DFT results

Calculations on tetragonal YTaGe(100) surface in P4/nmm, no. 129 (thickness t = 4.0 Å) with HSEsol+SOC yield a N(E) within ~0.2 eV of E_F of 0.758 states/eV per atom. With HSE06, we obtain for hexagonal Hf4BiAsP2 in P-6m2, no. 187 a calculated bandgap energy of 0.00 eV. Calculations on monoclinic RhNi5Cu6(001) surface in P2/m, no. 10 (thickness t = 18.4 Å) with SevenNet-l3i5 (machine-learned potential) yield a specific surface energy of 1.55 J/m2. Calculations on the (010) surface of Ba2ZnNAs in P21/m (8.3 Å film) with HISS yield an electron affinity of 1.80 eV.